Simulation summary

Compound  Symmetry  System  Method  Magnetization M [μB per atom]  experiment
rhombohedral VFeO3  #146  -  PBEsol  0.00  VFeO3 (phase not stated): saturation moment per atom = 0.03 μB (4.2 K, at 11 kG, weak net moment, vibrating coil magnetometer)
Na3MnCPO7  P21/m  -1% uniaxial strain along [001]  PBEsol  0.38  -